Calculated properties

TaMo3 in Immm, orthorhombic, +2% strain along the [001] axis, no transverse cell relaxation / DFT (PBEsol) / density of states within about 0.2 eV of the Fermi level 0.479 states/eV per atom / mean Fermi velocity 7.361 10⁵ m/s / energy relative to the unstrained cell 7.630 meV/atom / uniaxial stress, positive in tension 7.862 GPa
Hf7Si in I4/mmm, tetragonal / r2SCAN meta-GGA / density of states within about 0.2 eV of the Fermi level 1.077 states/eV per atom
GdPd2Si2 in I4/mmm, tetragonal, uniaxial [001] strain of -4.5% / PBEsol+U / density of states within about 0.2 eV of the Fermi level 0.426 states/eV per atom / spin polarisation near the Fermi level -5.43 % / largest spin moment on one atom 6.906 μB
TiNb4C4 in I4/m, tetragonal, uniaxial [110] strain of -1% / HSE03 / density of states within about 0.2 eV of the Fermi level 0.372 states/eV per atom
manganese disulfide in P-3m1, trigonal, ε_biax = +1.2% in the (0001) plane / DFT-LDA / density of states within about 0.2 eV of the Fermi level 0.724 states/eV per atom / mean Fermi velocity 3.012 10⁵ m/s / spin polarisation near the Fermi level -37.35 % / largest spin moment on one atom 2.324 μB / magnetocrystalline anisotropy (positive for an easy axis) -0.072 meV/atom / magnetocrystalline anisotropy per volume (positive for an easy axis) -0.763 MJ/m³; vs measured: unstrained MnS2 (Pa-3): ordered moment = 5 μB (for Mn, 4.2 K)
Pt5Zn3 in Cmmm, orthorhombic, uniaxial [001] strain of +2% / LAK / density of states within about 0.2 eV of the Fermi level 0.472 states/eV per atom
FeCo3 in P-6m2, hexagonal / DFT (PBEsol) / density of states within about 0.2 eV of the Fermi level 1.139 states/eV per atom / mean Fermi velocity 2.524 10⁵ m/s / spin polarisation near the Fermi level -32.23 % / largest spin moment on one atom 2.134 μB
ScCoF6 in R-3, rhombohedral / r2SCAN meta-GGA (remark: doubtful: the average over energy may be far from the value at the Fermi level itself, and can even change the other way) / density of states within about 0.2 eV of the Fermi level 0.657 states/eV per atom